First-principles data

Ir [Fm-3m], free-standing 0.67 nm thick (111) film, 3 atomic layers, with 7.8 H atoms/nm² adsorbed in an ordered layer on the top face, 300 K, current along [1-21] / PBEsol on rescaled r2SCAN geometries (remark: not checked against measurements) / G_ball/W 13.6 G₀/nm / ballistic Landauer conductance per cross-sectional area G/A 1.59 ×10¹⁵ S/m² / area-normalized ballistic conductance relative to bulk 0.784 / ratio of electrical conductivity to that of the bulk for a common constant relaxation time 0.634 / G_bal/G_bal,clean along the same crystal direction 0.763